Simulation summary

PdIrSi [Amm2, #38] by PET-OMat-S (machine-learned potential) (remark: without LO-TO splitting) -> top zone-centre optical mode 415 cm⁻¹
TiIrO3 [R3c, #161] by PET-OMat-S (machine-learned potential) (remark: without LO-TO splitting) -> top zone-centre optical mode 536 cm⁻¹